First-principles data

The reaction Ge-O + HBr → Ge-Br + H-O of one molecule with one Ge-O bond in glassy GeO$_{2}$ (at one 1.74 Å bond picked for a low product, with the attacked Ge bonded to 4 O, and the leaving O to 2 Ge at an angle of 136° to the bond) was studied in PBE0-D3(BJ) on r2SCAN+rVV10 geometries (remark: a learned potential made the glass), where its calculated gap of the cell at Γ (before the molecule comes) equals 6.01 eV and its calculated gap of the cell at Γ (with the molecule beside it, before it reacts) equals 4.75 eV.

Within PBE0-D3(BJ) on r2SCAN+rVV10 geometries, the reaction In-O + H2S → In-SH + H-O of one molecule with one In-O bond in glassy InGaZnO$_{4}$ (at one 2.09 Å bond picked for a low transition state, with the attacked In bonded to 5 O, and the leaving O to 1 Zn and 2 In at angles of 93° and 132° to the bond) (remark: a learned potential made the glass) is found to have a calculated gap of the cell at Γ (before the molecule comes) of 3.42 eV and a calculated gap of the cell at Γ (with the molecule beside it, before it reacts) of 3.14 eV.

Within PBE0-D3(BJ) on r2SCAN+rVV10 geometries, the reaction La-O + HCl → La-Cl + H-O of one molecule with one La-O bond in amorphous La2O3 (at one 2.33 Å bond picked for a low transition state, with the attacked La bonded to 5 O, and the leaving O to 3 La at angles of 104° and 141° to the bond) (remark: a learned potential made the glass; the molecule falls apart with no barrier; the attacked bond doesn't fully break) is found to have a calculated gap of the cell at Γ (in the product) of 5.57 eV.

Within PBE0-D3(BJ) on r2SCAN+rVV10 geometries, the reaction Ge-Se + H2O → Ge-OH + H-Se of one molecule with one Ge-Se bond in glassy GeSe (at one 2.52 Å bond picked for a low transition state, with the attacked Ge bonded to 3 Se, and the leaving Se to 2 Ge at an angle of 89° to the bond) (remark: a learned potential made the glass; the attacked bond doesn't fully break; a higher saddle may lie on the way) is found to have a calculated gap of the cell at Γ (at the transition state) of 1.89 eV.

The reaction Si-O + H2S → Si-SH + H-O of one molecule with one Si-O bond in fluorinated silicate glass (SiOF) containing 7 at.% F (Si$_{36}$F$_{8}$O$_{68}$ cell) (at one 1.59 Å bond picked as typical, with the attacked Si bonded to 1 F and 3 O, and the leaving O to 2 Si at an angle of 153° to the bond) was studied in PBE0-D3(BJ) on r2SCAN+rVV10 geometries (remark: the glass is a bond-switching model; the attacked bond doesn't fully break), where its calculated gap of the cell at Γ (at the transition state) equals 6.50 eV and its calculated gap of the cell at Γ (in the product) equals 6.54 eV.

Within r2SCAN+rVV10, the reaction Ge-S + HCl → Ge-Cl + H-S of one molecule with one Ge-S bond in amorphous GeS2 (at one 2.15 Å bond picked for a low transition state, with the attacked Ge bonded to 3 S, and the leaving S to 2 Ge at an angle of 105° to the bond) (remark: a learned potential made the glass) is found to have a calculated gap of the cell at Γ (before the molecule comes) of 1.50 eV.

The reaction Si-N + HCl → Si-Cl + H-N of one molecule with one Si-N bond in glassy Si$_{2}$N$_{2}$O (at one 1.73 Å bond picked for a low transition state, with the attacked Si bonded to 1 O and 3 N, and the leaving N to 3 Si at angles of 93° and 156° to the bond) was studied in PBE0-D3(BJ) on r2SCAN+rVV10 geometries (remark: a learned potential made the glass; the attacked bond doesn't fully break; a higher saddle may lie on the way), where its calculated gap of the cell at Γ (at the transition state) equals 4.95 eV.

Within r2SCAN+rVV10, the reaction Si-N + H2S → Si-SH + H-N of one molecule with one Si-N bond in amorphous SiOCN with 11 at.% H (Si$_{40}$O$_{40}$N$_{18}$C$_{10}$H$_{14}$ model) (at one 1.74 Å bond picked for a low transition state, with the attacked Si bonded to 1 O, 1 N and 2 C, and the leaving N to 1 H and 2 Si at angles of 113° and 121° to the bond) (remark: the glass is a bond-switching model) is found to have a calculated gap of the cell at Γ (before the molecule comes) of 4.89 eV and a calculated gap of the cell at Γ (with the molecule beside it, before it reacts) of 4.81 eV.

The reaction Si-O + H2 → Si-H + H-O of one molecule with one Si-O bond in SiOₓ (amorphous, x = 1.5, cell formula Si$_{44}$O$_{66}$) (at one 1.62 Å bond picked as typical, with the attacked Si bonded to 3 O and 1 Si, and the leaving O to 2 Si at an angle of 148° to the bond) was studied in PBE0-D3(BJ) on r2SCAN+rVV10 geometries (remark: the glass is a bond-switching model), where its calculated gap of the cell at Γ (before the molecule comes) equals 5.01 eV, its calculated gap of the cell at Γ (with the molecule beside it, before it reacts) equals 5.00 eV, its calculated gap of the cell at Γ (at the transition state) equals 4.97 eV and its calculated gap of the cell at Γ (in the product) equals 4.86 eV.

The reaction Si-N + HCl → Si-Cl + H-N of one molecule with one Si-N bond in silicon-rich hydrogenated amorphous silicon nitride (SiN:H) with 13% H (modelled as Si52N56H16) (at one 1.73 Å bond picked as typical, with the attacked Si bonded to 1 H, 2 N and 1 Si, and the leaving N to 3 Si at angles of 108° and 127° to the bond) was studied in PBE0-D3(BJ) on r2SCAN+rVV10 geometries (remark: the glass is a bond-switching model), where its calculated gap of the cell at Γ (before the molecule comes) equals 3.99 eV and its calculated gap of the cell at Γ (with the molecule beside it, before it reacts) equals 3.97 eV.

The reaction Si-N + HCl → Si-Cl + H-N of one molecule with one Si-N bond in a-SiCN:H with 21 at.% H (modeled as Si$_{46}$N$_{32}$C$_{26}$H$_{28}$) (at one 1.79 Å bond picked for a low product, with the attacked Si bonded to 1 H and 3 N, and the leaving N to 3 Si at angles of 89° and 120° to the bond) was studied in PBE0-D3(BJ) on r2SCAN+rVV10 geometries (remark: the glass is a bond-switching model; this glass's gap and easiest reactions may be those of defects), where its calculated gap of the cell at Γ (before the molecule comes) equals 3.19 eV, its calculated gap of the cell at Γ (with the molecule beside it, before it reacts) equals 3.22 eV and its calculated gap of the cell at Γ (in the product) equals 3.28 eV.

Within r2SCAN+rVV10, the reaction C-C + HBr → C-Br + H-C of one molecule with one C-C bond in a-C:H with 36 at.% H (modeled as C$_{96}$H$_{54}$) (at one 1.58 Å bond picked for a low transition state, with the attacked C bonded to 1 H and 2 C, and the leaving C to 4 C at angles of 91°, 113° and 133° to the bond) (remark: the glass is a bond-switching model; the highest of 2 saddles) is found to have a calculated gap of the cell at Γ (at the transition state) of 1.75 eV.

Within PBE0-D3(BJ) on r2SCAN+rVV10 geometries, the reaction La-O + H2 → La-H + H-O of one molecule with one La-O bond in glassy LaAlO$_{3}$ (at one 2.79 Å bond picked for a low transition state, with the attacked La bonded to 6 O, and the leaving O to 4 La at angles of 87°, 127° and 130° to the bond) (remark: a learned potential made the glass) is found to have a calculated gap of the cell at Γ (before the molecule comes) of 6.04 eV and a calculated gap of the cell at Γ (with the molecule beside it, before it reacts) of 6.10 eV.

Within PBE0-D3(BJ) on r2SCAN+rVV10 geometries, the reaction Al-O + HCl → Al-Cl + H-O of one molecule with one Al-O bond in glassy HfAl$_{2}$O$_{5}$ (at one 1.99 Å bond picked for a low transition state, with the attacked Al bonded to 5 O, and the leaving O to 2 Al and 1 Hf at angles of 86° and 130° to the bond) (remark: a learned potential made the glass) is found to have a calculated gap of the cell at Γ (before the molecule comes) of 6.43 eV.

The reaction Si-O + HCl → Si-Cl + H-O of one molecule with one Si-O bond in glassy Zn$_{2}$SiO$_{4}$ (at one 1.63 Å bond picked as typical, with the attacked Si bonded to 4 O, and the leaving O to 1 Si and 2 Zn at angles of 122° and 129° to the bond) was studied in PBE0-D3(BJ) on r2SCAN+rVV10 geometries (remark: a learned potential made the glass; the molecule falls apart with no barrier), where its calculated gap of the cell at Γ (in the product) equals 4.84 eV.

Within PBE0-D3(BJ) on r2SCAN+rVV10 geometries, the reaction Zn-O + H2O → Zn-OH + H-O of one molecule with one Zn-O bond in glassy ZnSnO$_{3}$ (at one 2.06 Å bond picked as typical, with the attacked Zn bonded to 5 O, and the leaving O to 2 Sn and 2 Zn at angles of 104°, 109° and 110° to the bond) (remark: a learned potential made the glass; the highest of 2 saddles; the H passes by way of another atom; a higher saddle may lie on the way) is found to have a calculated gap of the cell at Γ (at the transition state) of 2.97 eV.

Within r2SCAN+rVV10, the reaction P-O + H2S → P-SH + H-O of one molecule with one P-O bond in P-doped amorphous SiO2 (PSG) with eight Si atoms for every P atom (simulation cell Si$_{32}$P$_{4}$O$_{74}$) (at one 1.55 Å bond picked as typical, with the attacked P bonded to 4 O, and the leaving O to 1 P and 1 Si at an angle of 152° to the bond) (remark: the glass is a bond-switching model) is found to have a calculated gap of the cell at Γ (before the molecule comes) of 5.77 eV, a calculated gap of the cell at Γ (with the molecule beside it, before it reacts) of 4.48 eV and a calculated gap of the cell at Γ (in the product) of 5.25 eV.

Within PBE0-D3(BJ) on r2SCAN+rVV10 geometries, the reaction Ta-O + H2S → Ta-SH + H-O of one molecule with one Ta-O bond in glassy Ta$_{2}$O$_{5}$ (at one 1.87 Å bond picked as typical, with the attacked Ta bonded to 6 O, and the leaving O to 2 Ta at an angle of 135° to the bond) (remark: a learned potential made the glass) is found to have a calculated gap of the cell at Γ (before the molecule comes) of 5.48 eV.

Within r2SCAN+rVV10, the reaction Hf-O + HF → Hf-F + H-O of one molecule with one Hf-O bond in glassy La$_{2}$Hf$_{2}$O$_{7}$ (at one 2.27 Å bond picked for a low transition state, with the attacked Hf bonded to 6 O, and the leaving O to 2 Hf and 2 La at angles of 90°, 97° and 171° to the bond) (remark: a learned potential made the glass; the molecule falls apart with no barrier; the attacked bond doesn't fully break) is found to have a calculated gap of the cell at Γ (in the product) of 4.04 eV.

Within r2SCAN+rVV10, the reaction Al-O + HCl → Al-Cl + H-O of one molecule with one Al-O bond in amorphous Al2SiO5 (at one 1.92 Å bond picked for a low transition state, with the attacked Al bonded to 5 O, and the leaving O to 3 Al at angles of 124° and 127° to the bond) (remark: a learned potential made the glass) is found to have a calculated gap of the cell at Γ (before the molecule comes) of 4.63 eV, a calculated gap of the cell at Γ (with the molecule beside it, before it reacts) of 4.68 eV, a calculated gap of the cell at Γ (at the transition state) of 4.77 eV and a calculated gap of the cell at Γ (in the product) of 4.78 eV.

The reaction Si-OH + H2S → Si-SH + H2O of one molecule with one Si-OH bond in amorphous SiO$_{2}$ (OH/Si = 1/6, modeled as Si$_{36}$O$_{75}$H$_{6}$) (at one 1.61 Å bond picked for a low transition state, with the attacked Si bonded to 4 O, and the leaving O to 1 H and 1 Si at an angle of 125° to the bond) was studied in PBE0-D3(BJ) on r2SCAN+rVV10 geometries (remark: the glass is a bond-switching model), where its calculated gap of the cell at Γ (before the molecule comes) equals 8.26 eV, its calculated gap of the cell at Γ (with the molecule beside it, before it reacts) equals 6.58 eV and its calculated gap of the cell at Γ (in the product) equals 6.52 eV.

Within PBE0-D3(BJ) on r2SCAN+rVV10 geometries, the reaction Si-CH3 + HBr → Si-Br + CH4 of one molecule with one Si-CH3 bond in a-SiC:H with 42 at.% H (modeled as Si$_{40}$C$_{44}$H$_{60}$) (at one 1.86 Å bond picked as typical, with the attacked Si bonded to 4 C, and the leaving C to 3 H and 1 Si at angles of 107°, 113° and 114° to the bond) (remark: the glass is a bond-switching model; the highest of 2 saddles) is found to have a calculated gap of the cell at Γ (at the transition state) of 2.69 eV.

The reaction Ti-O + HCl → Ti-Cl + H-O of one molecule with one Ti-O bond in glassy TiO$_{2}$ (at one 2.03 Å bond picked as typical, with the attacked Ti bonded to 6 O, and the leaving O to 3 Ti at angles of 107° and 118° to the bond) was studied in r2SCAN+rVV10 (remark: a learned potential made the glass; the molecule splits at another bond first), where its calculated gap of the cell at Γ (in the product) equals 2.80 eV.

Within PBE0-D3(BJ) on r2SCAN+rVV10 geometries, the reaction Si-CH3 + CH3OH → Si-OCH3 + CH4 of one molecule with one Si-CH3 bond in amorphous carbon-doped silicon oxide (SiCOH) with a methyl/Si molar ratio of unity (represented by Si$_{22}$C$_{22}$O$_{33}$H$_{66}$) (at one 1.86 Å bond picked as typical, with the attacked Si bonded to 2 O and 2 C, and the leaving C to 3 H and 1 Si at angles of 110°, 111° and 112° to the bond) (remark: the glass is a bond-switching model) is found to have a calculated gap of the cell at Γ (before the molecule comes) of 7.65 eV, a calculated gap of the cell at Γ (with the molecule beside it, before it reacts) of 7.45 eV, a calculated gap of the cell at Γ (at the transition state) of 7.03 eV and a calculated gap of the cell at Γ (in the product) of 7.81 eV.

The reaction Na-O + HF → Na-F + H-O of one molecule with one Na-O bond in glassy Na$_{2}$Si$_{2}$O$_{5}$ (at one 2.2 Å bond picked for a low transition state and for a low product, with the attacked Na bonded to 3 O, and the leaving O to 1 Si and 2 Na at angles of 87° and 145° to the bond) was studied in PBE0-D3(BJ) on r2SCAN+rVV10 geometries (remark: a learned potential made the glass), where its calculated gap of the cell at Γ (before the molecule comes) equals 5.85 eV.

Within PBE0-D3(BJ) on r2SCAN+rVV10 geometries, the reaction Mg-O + HF → Mg-F + H-O of one molecule with one Mg-O bond in glassy CaMgSi$_{2}$O$_{6}$ (at one 1.91 Å bond picked for a low product, with the attacked Mg bonded to 5 O, and the leaving O to 1 Si, 1 Mg and 1 Ca at angles of 98° and 123° to the bond) (remark: a learned potential made the glass) is found to have a calculated gap of the cell at Γ (before the molecule comes) of 6.69 eV.

The reaction Si-C + HBr → Si-Br + H-C of one molecule with one Si-C bond in hydrogen-free a-SiOC containing 9 at.% carbon (Si$_{42}$C$_{10}$O$_{64}$ cell) (at one 1.97 Å bond picked for a low product, with the attacked Si bonded to 3 O and 1 C, and the leaving C to 4 Si at angles of 100°, 110° and 111° to the bond) was studied in PBE0-D3(BJ) on r2SCAN+rVV10 geometries (remark: the glass is a bond-switching model), where its calculated gap of the cell at Γ (before the molecule comes) equals 6.84 eV, its calculated gap of the cell at Γ (with the molecule beside it, before it reacts) equals 6.84 eV and its calculated gap of the cell at Γ (in the product) equals 6.69 eV.

Within r2SCAN+rVV10, the reaction Zr-O + CH3OH → Zr-OCH3 + H-O of one molecule with one Zr-O bond in amorphous ZrO2 (at one 2.05 Å bond picked as typical, with the attacked Zr bonded to 6 O, and the leaving O to 3 Zr at angles of 99° and 125° to the bond) (remark: a learned potential made the glass) is found to have a calculated gap of the cell at Γ (before the molecule comes) of 3.95 eV.

The reaction Si-O + HCl → Si-Cl + H-O of one molecule with one Si-O bond in glassy Hf$_{2}$Si$_{2}$O$_{5}$N$_{2}$ (at one 1.61 Å bond picked for a low transition state, with the attacked Si bonded to 3 O and 1 N, and the leaving O to 2 Si at an angle of 176° to the bond) was studied in r2SCAN+rVV10 (remark: a learned potential made the glass; the attacked bond doesn't fully break; a higher saddle may lie on the way), where its calculated gap of the cell at Γ (at the transition state) equals 3.25 eV.

The reaction Y-O + NH3 → Y-NH2 + H-O of one molecule with one Y-O bond in amorphous Y2Si2O7 (at one 2.3 Å bond picked as typical, with the attacked Y bonded to 7 O, and the leaving O to 1 Si and 3 Y at angles of 98°, 105° and 129° to the bond) was studied in PBE0-D3(BJ) on r2SCAN+rVV10 geometries (remark: a learned potential made the glass), where its calculated gap of the cell at Γ (before the molecule comes) equals 6.71 eV and its calculated gap of the cell at Γ (with the molecule beside it, before it reacts) equals 6.77 eV.

The reaction In-O + CH3OH → In-OCH3 + H-O of one molecule with one In-O bond in glassy In$_{2}$O$_{3}$ (at one 2.23 Å bond picked for a low transition state, with the attacked In bonded to 5 O, and the leaving O to 4 In at angles of 95°, 109° and 111° to the bond) was studied in PBE0-D3(BJ) on r2SCAN+rVV10 geometries (remark: a learned potential made the glass; the molecule falls apart with no barrier), where its calculated gap of the cell at Γ (in the product) equals 2.91 eV.

The reaction Si-O + H2S → Si-SH + H-O of one molecule with one Si-O bond in glassy HfSiO$_{4}$ (at one 1.66 Å bond picked as typical, with the attacked Si bonded to 4 O, and the leaving O to 1 Si and 2 Hf at angles of 100° and 101° to the bond) was studied in PBE0-D3(BJ) on r2SCAN+rVV10 geometries (remark: a learned potential made the glass; leaves out any barrier to the bond's final parting; a higher saddle may lie on the way), where its calculated gap of the cell at Γ (at the transition state) equals 5.27 eV.